crystal; space group; method; result; experimental value
CaPb4(PO4)3(OH); #173; r²SCAN; "mass density 6.36 g/cm^3; signed distance to the hull of all other phases (positive above) 3 meV per atom; cohesive energy Ec 5.04 eV atom⁻¹"; -
TiRe2B; #63; r²SCAN; "mass density 14.11 g/cm^3; signed distance to the hull of all other phases (positive above) 86 meV per atom; cohesive energy Ec 7.00 eV atom⁻¹; DOS at EF 0.73 per eV per atom"; -
Sr3Cu2Be2As4; #164; r²SCAN; "mass density 5.06 g/cm^3; signed distance to the hull of all other phases (positive above) 32 meV per atom; cohesive energy Ec 3.75 eV atom⁻¹; DOS at EF 0.04 per eV per atom"; -
calcium manganese oxide; #167; r²SCAN; "mass density 4.63 g/cm^3; cohesive energy Ec 5.38 eV atom⁻¹"; -
PbPtSe; #198; r²SCAN; "mass density 12.01 g/cm^3; cohesive energy Ec 4.14 eV atom⁻¹; DOS at EF 0.065 per eV per atom"; -
CuAlGeTe4; #82; r2SCAN+rVV10; "mass density 5.49 g/cm^3; signed distance to the hull of all other phases (positive above) -3 meV per atom; cohesive energy Ec 3.39 eV atom⁻¹"; -
rock-salt lanthanum monoselenide; #225; r2SCAN+rVV10; "mass density 6.44 g/cm^3; signed distance to the hull of all other phases (positive above) -128 meV per atom; cohesive energy Ec 5.74 eV atom⁻¹; DOS at EF 0.62 per eV per atom"; cohesive energy 1062 kJ/mol (extrapolated to 0 K from high temperature, Knudsen effusion mass spectrometry)
Pb2BrF3; #12; r²SCAN; "mass density 7.44 g/cm^3; signed distance to the hull of all other phases (positive above) 16 meV per atom; cohesive energy Ec 3.80 eV atom⁻¹"; -
KScH2O; #123; r²SCAN; mass density 2.48 g/cm^3; -
ThVB4; #55; GGA-PBEsol; "mass density 8.44 g/cm^3; DOS at EF 0.30 per eV per atom"; -
Li4CaSn4Te7; #164; r2SCAN+rVV10; "mass density 5.20 g/cm^3; signed distance to the hull of all other phases (positive above) 35 meV per atom; cohesive energy Ec 3.30 eV atom⁻¹"; -
ScTcB2; #62; r²SCAN; "mass density 5.99 g/cm^3; signed distance to the hull of all other phases (positive above) 9 meV per atom; cohesive energy Ec 6.41 eV atom⁻¹; DOS at EF 0.11 per eV per atom"; -
CdGaSbTe; #160; r2SCAN+rVV10; "mass density 5.72 g/cm^3; signed distance to the hull of all other phases (positive above) 42 meV per atom; cohesive energy Ec 2.73 eV atom⁻¹"; -
BaSbO2Br; #63; r²SCAN; "mass density 5.50 g/cm^3; signed distance to the hull of all other phases (positive above) -60 meV per atom; cohesive energy Ec 4.53 eV atom⁻¹"; -
La2CoGaO6; #83; r2SCAN+U; "mass density 7.37 g/cm^3; signed distance to the hull of all other phases (positive above) 22 meV per atom"; -
LaPtSi; #109; r²SCAN; "mass density 9.02 g/cm^3; signed distance to the hull of all other phases (positive above) -79 meV per atom; cohesive energy Ec 6.01 eV atom⁻¹; DOS at EF 0.63 per eV per atom"; -
ordered Zr0.5Ti0.5Nb3; #166; r²SCAN; "mass density 7.84 g/cm^3; signed distance to the hull of all other phases (positive above) 66 meV per atom; cohesive energy Ec 6.05 eV atom⁻¹; DOS at EF 1.44 per eV per atom"; -
Li4PdBi5; #123; r2SCAN+rVV10; "mass density 8.51 g/cm^3; signed distance to the hull of all other phases (positive above) 50 meV per atom; cohesive energy Ec 2.72 eV atom⁻¹; DOS at EF 0.34 per eV per atom"; -
LaGa2I5; #11; r2SCAN+rVV10; "mass density 5.05 g/cm^3; signed distance to the hull of all other phases (positive above) 72 meV per atom; cohesive energy Ec 3.20 eV atom⁻¹"; -
TlGeI2Cl; #8; r2SCAN+rVV10; "mass density 5.13 g/cm^3; signed distance to the hull of all other phases (positive above) 57 meV per atom; cohesive energy Ec 2.76 eV atom⁻¹"; -
Co2BeAl; #225; GGA-PBEsol; "mass density 6.41 g/cm^3; DOS at EF 0.50 per eV per atom"; -
PbFCl-type lead fluoride iodide; -; r2SCAN+rVV10; "mass density 7.43 g/cm^3; signed distance to the hull of all other phases (positive above) -18 meV per atom; cohesive energy Ec 3.50 eV atom⁻¹"; -
HfZrGa; #194; GGA-PBEsol; "mass density 9.84 g/cm^3; DOS at EF 0.90 per eV per atom"; -
YAgSn2; #140; r²SCAN; "mass density 7.62 g/cm^3; cohesive energy Ec 3.83 eV atom⁻¹; DOS at EF 0.305 per eV per atom"; -